crystal & case & method & kinetic energy of SiH$_2$ along the surface normal at t = 206.84 fs [eV] & kinetic energy of SiH$_2$ along the surface normal at t = 284.62 fs [eV] \\
\hline
H/Si(100)-(2×1) (1 H per dimer atom) + HCl (1.7 nm⁻²) & recoil ejection of SiH2 from the surface, single trajectory, recoil energy 6.457 eV, whole SiH$_2$ group kicked along the outward surface normal, 2 Si–Si bonds to the surface, group's Si atom 1.82 Å below the topmost atom, 1.18 nm² cell, 0 K & r²SCAN molecular dynamics & 0.08 & 0.05 \\